Calculated properties

When As3 Hf2 S1 in P4mm, No. 99 is calculated with DFT (PBEsol), the bulk modulus is 128 GPa.
When Al1 In1 O2 in P63/mmc, No. 194 is calculated with DFT (r2SCAN), the bulk modulus is 169 GPa.
When Cd1 In2 O6 Si1 in R3, No. 146 is calculated with MACE-MPA-0+D3(BJ) (machine-learned potential), the bulk modulus is 162 GPa.
We ran PET-OMAD-S (machine-learned potential) on Al5 Bi3 Ga1 P3 in Pmm2, No. 25 and found that its bulk modulus is 57 GPa.
We ran DFT (PBEsol) on CdSbP in I212121 and found that its bulk modulus is 40 GPa.
We ran PET-OMAD-S (machine-learned potential) on As1 In3 Te4 Zn1 in P1, No. 1 and found that its bulk modulus is 30 GPa.
When Ca1 Ga2 N4 Zn2 in Cm, No. 8 is calculated with PET-OMat-S (machine-learned potential), the bulk modulus is 119 GPa.
When Al4 Pt1 in R-3m, No. 166 is calculated with hybrid DFT (HSE06), the bulk modulus is 107 GPa.
We ran hybrid DFT (HSE06) on Mg1 Pd1 Pt1 Si1 in F-43m, No. 216 and found that its bulk modulus is 161 GPa.
When Cd4 Cu4 S7 Se1 in P3m1, No. 156 is calculated with PET-OMAD-S (machine-learned potential), the bulk modulus is 68 GPa.
When K2 S1 Se1 in P63mc, No. 186 is calculated with DFT (PBEsol), the bulk modulus is 17 GPa.
When Re4 S3 Se5 in P3m1, No. 156 is calculated with rVV10, the bulk modulus is 46 GPa.
We ran DFT (PBEsol) on W3GeO8 in Immm and found that its bulk modulus is 261 GPa.
When LuNbAl4 in F-43m is calculated with DFT (PBEsol), the bulk modulus is 116 GPa.
We ran MACE-MPA-0 (machine-learned potential) on As1 Au1 Cs2 in Cmcm, No. 63 (remark: doubtful: it relaxed to a cell whose proportions differ from the given one's by over 8%) and found that its bulk modulus is 17 GPa.
We ran MACE-MPA-0 (machine-learned potential) on KCa2TaO5 in Immm and found that its bulk modulus is 109 GPa.
We ran DFT (PBEsol) on Mo3 Nb1 in Fm-3m, No. 225 and found that its bulk modulus is 257 GPa.
When ZrGeO4 in I41/a (at 10 GPa) is calculated with DFT (PBEsol), the bulk modulus is 267 GPa. Experimentally, ZrGeO4 (I41/a) at ambient pressure has a bulk modulus of 238 GPa.
We ran PET-OMAD-S (machine-learned potential) on Hf1 Sc1 W4 in F-43m, No. 216 and found that its bulk modulus is 201 GPa.
When Cd1 Mo1 Ti2 in P4/mmm, No. 123 is calculated with PET-OMat-S (machine-learned potential), the bulk modulus is 109 GPa.
We ran MACE-MPA-0 (machine-learned potential) on Cr1 Fe2 Ir9 in P-3m1, No. 164 and found that its bulk modulus is 324 GPa.
We ran DFT (PBEsol) on As3 Sb1 Sc6 Se2 in C2, No. 5 and found that its bulk modulus is 87 GPa.
When La3 S1 Sc1 in Pm-3m, No. 221 is calculated with DFT (LDA), the bulk modulus is 55 GPa.
We ran EAM (force field) on Al2 Cu1 Mo1 in P4/mmm, No. 123 (remark: doubtful: it relaxed to a cell whose proportions differ from the given one's by over 8%) and found that its bulk modulus is 107 GPa.